{"compound": "amorphous In-Ga oxide (In:Ga = 2:1)", "system": "In atom (bonded to 6 O; 3.98 Å from the defect) at an O vacancy holding one H (charge -1; as H on metal; the missing O was bonded to 4 In; nearest metals In at 2.1 Å, In at 2.2 Å, In at 2.3 Å, In at 2.4 Å and Ga at 2.7 Å)", "method": "r2SCAN meta-GGA", "remark": "such values missed their lab check, which had only other elements; a learned potential made the glass; it may ionize in a larger cell; metals trap two of the electrons, and in HSE06 such forms are almost never as stable as charge +1", "¹¹⁵In quadrupolar coupling constant C_Q [MHz]": -187, "quadrupole asymmetry parameter η": 0.73}
{"compound": "indium zinc oxide (amorphous, 2 In per 1 Zn)", "system": "In atom (bonded to 6 O; to 5 O without the defect; 2.96 Å from the defect) at an O vacancy holding two H (charge +2; as one H on metal and a hydroxyl; the missing O was bonded to 2 In and 2 Zn; nearest metals Zn at 2.2 Å, In at 2.2 Å, Zn at 2.3 Å, In at 2.6 Å and In at 2.9 Å)", "method": "HSE06 on r2SCAN geometries", "remark": "such values missed their lab check, which had only other elements; a learned potential made the glass; includes a lasting rearrangement of the glass", "¹¹⁵In quadrupolar coupling constant C_Q [MHz]": 400}